Simulation summary

Within SevenNet-0 (machine-learned potential), CuPdCa (No. 74) is found to have an arithmetic mean of the Voigt and Reuss shear moduli of 20.86 GPa, a VRH-averaged elastic modulus E of 57.78 GPa, a Voigt-Reuss-Hill Poisson ratio ν$_{VRH}$ of 0.385, a polycrystalline longitudinal elastic wave velocity v$_l$ of 4.173 km s⁻¹, an aggregate shear-wave velocity V$_S$ of 1.805 km s⁻¹ and a Debye temperature from elastic constants of 231.0 K.

FeCr$_3$Ta$_2$ (No. 166) was studied in MACE-MPA-0 (machine-learned potential), where its arithmetic mean of the Voigt and Reuss shear moduli equals 76.46 GPa, its VRH-averaged elastic modulus E equals 204.9 GPa, its elastic stiffness constant C$_{11}$ equals 306.5 GPa, its elastic stiffness constant C$_{12}$ equals 161.0 GPa, its elastic stiffness constant C$_{13}$ equals 159.6 GPa and its elastic stiffness constant C$_{33}$ equals 345.7 GPa.

Within PET-OMat-S (machine-learned potential), Zr2N2Te (Immm) is found to have an arithmetic mean of the Voigt and Reuss shear moduli of 46.05 GPa, a VRH-averaged elastic modulus E of 120.4 GPa, a Voigt-Reuss-Hill Poisson ratio ν$_{VRH}$ of 0.307, a polycrystalline longitudinal elastic wave velocity v$_l$ of 5.406 km s⁻¹, an aggregate shear-wave velocity V$_S$ of 2.850 km s⁻¹ and a Debye temperature from elastic constants of 350.7 K.

Within PET-OMat-S (machine-learned potential), NiMnSc$_2$ (No. 123) is found to have an arithmetic mean of the Voigt and Reuss shear moduli of 41.04 GPa, a VRH-averaged elastic modulus E of 104.7 GPa, an elastic stiffness constant C$_{11}$ of 123.0 GPa, an elastic stiffness constant C$_{12}$ of 49.52 GPa, an elastic stiffness constant C$_{13}$ of 61.60 GPa and an elastic stiffness constant C$_{33}$ of 109.4 GPa.

PbCdK$_2$ (No. 63) was studied in PBEsol, where its arithmetic mean of the Voigt and Reuss shear moduli equals 8.02 GPa, its VRH-averaged elastic modulus E equals 20.18 GPa, its Voigt-Reuss-Hill Poisson ratio ν$_{VRH}$ equals 0.258, its polycrystalline longitudinal elastic wave velocity v$_l$ equals 2.363 km s⁻¹, its aggregate shear-wave velocity V$_S$ equals 1.349 km s⁻¹ and its Debye temperature from elastic constants equals 133.4 K.

KB2AsO6 (R-3) (on the lattice of KB2SbO6) was studied in PBEsol, where its arithmetic mean of the Voigt and Reuss shear moduli equals 37.67 GPa, its VRH-averaged elastic modulus E equals 88.22 GPa, its elastic stiffness constant C$_{11}$ equals 195.3 GPa, its elastic stiffness constant C$_{12}$ equals 21.53 GPa and its elastic stiffness constant C$_{13}$ equals 9.71 GPa.

GdCaPTe (No. 160) was studied in PBEsol, where its arithmetic mean of the Voigt and Reuss shear moduli equals 37.60 GPa, its VRH-averaged elastic modulus E equals 92.76 GPa, its elastic stiffness constant C$_{11}$ equals 108.4 GPa, its elastic stiffness constant C$_{12}$ equals 29.27 GPa, its elastic stiffness constant C$_{13}$ equals 38.01 GPa and its elastic stiffness constant C$_{33}$ equals 94.53 GPa.

Within SevenNet-0 (machine-learned potential), PdNi$_{11}$Hf$_2$Ca$_2$ (No. 139) is found to have an arithmetic mean of the Voigt and Reuss shear moduli of 54.91 GPa, a VRH-averaged elastic modulus E of 146.4 GPa, an elastic stiffness constant C$_{11}$ of 219.8 GPa, an elastic stiffness constant C$_{12}$ of 91.35 GPa, an elastic stiffness constant C$_{13}$ of 124.8 GPa and an elastic stiffness constant C$_{33}$ of 199.4 GPa.